formula  symmetry  theory  formation energy [eV per atom]
Cs2Mg2SiSe  Pmma  r2SCAN+rVV10  -0.67
molybdenum sulfide selenide (MoSeS)  P-6m2  DFT (r2SCAN)  -0.85
NaTcO3  P21/m  DFT (r2SCAN)  -1.75
Hf2AsTe  P63/mmc  DFT (r2SCAN)  -0.92